Computed values

a free-standing (011) film of 8 cation layers cut from non-polar orthorhombic (Pbcn) Hf0.5Zr0.5O2, indexed on a 4.9 × 5.7 × 5.2 Å cell, Hf and Zr in alternate planes, with 2 H2O taken up on each face per 38 Å² cell / r²SCAN+rVV10 (remark: not checked against measurements; it may have no barrier to the lower form; sensitive to the arrangement of H; only metastable; the k-mesh can miss a band edge) / IE (higher-E_vac face): 7.21 eV / E_vac − E_VBM at the surface with the lower E_vac: 7.09 eV / electron affinity χ on the side with the higher vacuum level: 2.02 eV / electron affinity of the surface with the lower vacuum level: 1.90 eV / calculated VBM–CBM gap (counting any surface states): 5.19 eV
polar o-phase (Pca21) HfO2 (010) film with 6 layers of metal ions and vacuum on both sides, polar c axis, coverage of 2 NH3 per 26 Å² on each face / r²SCAN+rVV10 (remark: the same calculation in HSE06 missed its lab check; sensitive to the arrangement of H; the k-mesh can miss a band edge) / ionization energy from the bulk VBM averaged over both surfaces: 4.51 eV